When Ta at the coincidence interface of Cu(111) with N-terminated WC-type TaN(0001) (one solute atom per 0.66 nm², matched at 4:3 surface cells, rotated by 30°, TaN strained by -0.6% and -0.6%) is calculated with GGA-PBEsol (remark: the same calculation in r2SCAN missed its lab check; an idealized interface, with no sites tried inside the TaN; the two sides sheared, so it depends on the coverage; the fracture surfaces are metastable), the Rice-Wang embrittlement energy per solute atom, signed negative for embrittlers and positive for cohesion enhancers, solute ending up on the Cu fracture surface is 2.92 eV.

When tantalum segregated at the Mo(110)∥N-terminated wz-AlN(000-1) coincidence interface (area per solute 0.84 nm², supercell with 6:5 surface cells, rotation angle 19.5°, in-plane strains in AlN of 1.4% and -0.6%) is calculated with RPBE (remark: the same calculation in r2SCAN missed its lab check; an idealized interface, with no sites tried inside the AlN; includes a transfer of charge that parted faces wouldn't have), the effect of solute on work of separation, per solute atom, Rice-Wang (positive = cohesion-enhancing, negative = embrittling), AlN-side fracture surface carrying the solute is -3.42 eV.